Computed values

Task: estimate the HSE06 result for Ni3 Sr2 (P-3m1).
Answer: computed E<sub>gap</sub> 0.0 eV

Q: What does HSE06 give for O1 Sn2 V6 (P-3m1) (in the Ti<sub>6</sub>Sn<sub>2</sub>O lattice)?
A: The computed E<sub>gap</sub> is 0.0 eV.